Formula & Symmetry & Method & Result \\
\hline
V$_4$P$_2$N & Pbam, no. 55 & DFT (r2SCAN) & mean Bader basin volume (V) 9.5 Å³; mean Bader basin volume (P) 17.4 Å³; mean Bader basin volume (N) 9.9 Å³ \\
AgNaK$_2$F$_4$ & P2/m, no. 10 & DFT (r2SCAN) & distance to the next valence band 0.00 eV \\
AgRbCsCl$_4$ & Cmcm, no. 63 & r²SCAN+rVV10 & absorption of a small sphere in water (400 to 700 nm) 9.1 μm²/μm³; absorption of a small sphere in water (700 to 1350 nm) 23 μm²/μm³ \\
RhSbBr$_6$ & C2, no. 5 & r²SCAN+rVV10 & volume 29.9 Å³/atom \\
C18H34N4O10U & P-1 & r²SCAN+rVV10 shifted to the HSE06 gap & refractive index at 589 nm (at 27° from a) 1.60; refractive index at 589 nm (at 45° from c) 1.65; refractive index at 589 nm (at 43° from b) 1.72 \\
LaC & C2/m, no. 12 & DFT (r2SCAN) & width of hyperbolic range 0.00 eV; mean interband ε2 from 800 to 2500 nm 29 \\
Ga$_6$Ir$_4$La & P$\bar{6}$m2, no. 187 & DFT (r2SCAN) & states at the Fermi level 0.39 per eV per atom \\
LiRh2Si2 & P4/mbm & DFT (r2SCAN) & plasma frequency 4.24 eV; rms Fermi velocity 6.53 ×10⁵ m/s; resistivity times mean free path 19.3 ×10⁻¹⁶ Ω m²; lowest plasma frequency 4.09 eV; highest plasma frequency 4.54 eV; resistivity times mean free path along best axis 16.5 ×10⁻¹⁶ Ω m² \\
Pd$_2$Y$_2$O$_7$ & Fd$\bar{3}$m, no. 227 & r²SCAN shifted to the HSE06 gap & refractive index at long wavelengths 2.58; electronic permittivity 6.65; refractive index at 589 nm 2.78; Abbe number 9.8; onset of direct absorption at 1 per μm 3.13 eV; theoretical onset above band gap 0.47 eV \\
Ga$_2$Ir$_3$La & P6/mmm, no. 191 & DFT (r2SCAN) & interband ε2 (3 eV) 9.8; interband ε2 (5 eV) 6.4 \\
CdPbAg$_2$F$_6$ & P2$_1$/c, no. 14 & DFT (r2SCAN) & mean Bader charge (Ag) 0.77 e; mean Bader charge (Pb) 1.61 e; mean Bader charge (Cd) 1.49 e; mean Bader charge (F) -0.77 e \\
Sn$_2$Ir$_2$Sr$_3$ & Pbcm, no. 57 & DFT (r2SCAN) & mean Bader basin volume (Sr) 20.2 Å³; mean Bader basin volume (Ir) 31.4 Å³; mean Bader basin volume (Sn) 32.6 Å³ \\
IrNbTi$_4$ & C2/m, no. 12 & DFT (r2SCAN) & elastic constant (C44) 66.2 GPa; elastic constant (C55) 55.1 GPa; elastic constant (C66) 62.5 GPa; elastic constant (C15) 3.6 GPa; elastic constant (C25) 1.9 GPa; elastic constant (C35) -3.1 GPa \\
Y$_2$Ba$_3$O$_5$Cl$_2$ & I4/mmm, no. 139 & DFT (r2SCAN) & electron density of states mass 0.65 m_e; effective density of conduction states at 300 K 1.3e+19 per cm³; distance to the next conduction band 0.33 eV; hole mass 1.7 m_e; hole density of states mass 4.8 m_e; effective density of valence states at 300 K 2.6e+20 per cm³ \\
RuLa$_2$Ge$_2$ & C2/m, no. 12 & DFT (r2SCAN) & mean Bader charge (La) 1.30 e; mean Bader charge (Ru) -0.79 e; mean Bader charge (Ge) -0.91 e \\
C$_{18}$H$_{12}$ClN$_5$ & P$\bar{1}$, no. 2 & hybrid DFT (HSE06) & theoretical least direct gap 4.04 eV; theoretical band gap with spin-orbit coupling 4.04 eV \\